Ru<sub>2</sub>CoNiSi<sub>8</sub> (P2/m) | PET-OMat-S (machine-learned potential) | bulk modulus K: 157 GPa
Ga<sub>2</sub>AlP<sub>3</sub> (I-4m2), on the lattice of Ga2AlAs3 | PBEsol | bulk modulus K: 48 GPa
TaNbC<sub>2</sub> (P-6m2) | PET-OMat-S (machine-learned potential) | bulk modulus K: 286 GPa
Sr2ZrSnO6 (Pmm2) | rigid-ion Morse (force field) (remark: doubtful) | bulk modulus K: 168 GPa
t-Te | PBEsol | bulk modulus K: 38 GPa; vs experimental value: bulk modulus 23.02 GPa (hexagonal)
Sc2Se3 (R-3m) | PET-OMat-S+D3(BJ) (machine-learned potential) | bulk modulus K: 38 GPa
MoAg (R-3m) | MACE-MPA-0 (machine-learned potential) | bulk modulus K: 149 GPa
GaAlSb2 (Cm) | MACE-MPA-0+D3(BJ) (machine-learned potential) | bulk modulus K: 58 GPa
MoCrC<sub>2</sub> (P6<sub>3</sub>/mmc) | PET-OMat-S (machine-learned potential) | bulk modulus K: 349 GPa
InAlO<sub>3</sub> (R-3c) | r2SCAN | bulk modulus K: 206 GPa
Al<sub>4</sub>SbP<sub>3</sub> (P-43m) | PBEsol | bulk modulus K: 76 GPa
face-centered cubic Au | PBEsol | bulk modulus K: 174 GPa; vs experimental value: bulk modulus 165 GPa (typical value)
Sn2Ge3Si3 (Cm) | GFN1-xTB (tight binding) | bulk modulus K: 68 GPa
In<sub>2</sub>O<sub>2</sub>Te (I4/mmm) | SevenNet-l3i5 (machine-learned potential) | bulk modulus K: 73 GPa
Sr<sub>3</sub>Ni<sub>2</sub>O<sub>5</sub> (Immm) | PET-OMat-S (machine-learned potential) | bulk modulus K: 91 GPa
Zn4SnSiO8 (I-4) | rigid-ion Morse (force field) | bulk modulus K: 121 GPa
Pb<sub>2</sub>SnTiO<sub>6</sub> (Fm-3m) | PBE (remark: doubtful: the cell is unstable against strain in DFT) | bulk modulus K: 159 GPa
Sc6YN7 (R-3m) | PET-OMAD-S+D3(BJ) (machine-learned potential) | bulk modulus K: 199 GPa
YIn<sub>2</sub>N<sub>3</sub> (P-3m1) | PBE | bulk modulus K: 156 GPa
In<sub>2</sub>AlP<sub>2</sub>As (P3m1) | BLYP | bulk modulus K: 52 GPa
Ag<sub>4</sub>I<sub>3</sub>Cl (Pm-3m) | PBE | bulk modulus K: 36 GPa
ordered CdSe0.25S0.25Te0.5 (Pm, #6) | PBEsol | bulk modulus K: 47 GPa
RuLaSr2O6 (R-3) | PBEsol (remark: not the ground state) | bulk modulus K: 127 GPa
In<sub>2</sub>Ga<sub>3</sub>AlSb<sub>6</sub> (P3m1) | SevenNet-0+D3(BJ) (machine-learned potential) | bulk modulus K: 45 GPa
SbO (Pm-3m) | PBE | bulk modulus K: 106 GPa
rock-salt SnSb (Fm-3m) | LDA | bulk modulus K: 63 GPa
Ti<sub>3</sub>Zn (Pm-3m) | r2SCAN | bulk modulus K: 116 GPa
RuRh<sub>2</sub>Co<sub>3</sub> (P3m1) | MACE-MPA-0 (machine-learned potential) | bulk modulus K: 239 GPa
InN (F-43m) | GFN1-xTB (tight binding) | bulk modulus K: 78 GPa; vs experimental value: InN (wurtzite, P63mc): bulk modulus 126 GPa
Fe<sub>2</sub>Co<sub>4</sub>PbSi (R-3m) | MACE-MPA-0 (machine-learned potential) | bulk modulus K: 173 GPa
γ-TiAl (P4/mmm) | r2SCAN | bulk modulus K: 120 GPa; vs experimental value: TiAl (γ, P4/mmm): bulk modulus 111 GPa
ZnGeN2 (R3m) | PBE+D3(BJ) | bulk modulus K: 155 GPa